First-principles data

| Formula | Method | Remark | Calculated insulator band gap [eV] |
|---|---|---|---|
| Hf0.6La0.4O1.8 on ML WSe2 | dielectric-dependent PBE0 | a learned potential made the glass; this method failed its lab check | 5.835 |
| amorphous Y0.8Mg0.2O1.4 on GaN | dielectric-dependent PBE0 | a learned potential made the glass | 5.812 |
| Er0.5Mg0.5O0.91N0.23 on ML WSe2 | dielectric-dependent PBE0 | a learned potential made the glass; this method failed its lab check; 4f levels left out | 3.866 |
| amorphous Mg0.9La0.1O1.05 on Ge | dielectric-dependent PBE0 | a learned potential made the glass; this method failed its lab check | 5.617 |